{"formula": "WTa₃S₈", "case": "isolated sheet", "xc": "DFT (PBEsol)", "remark": "doubtful: it includes the strain energy of another functional's geometry", "energy of mixing from TaS2 and WS2 as such sheets [meV/atom]": 7.530}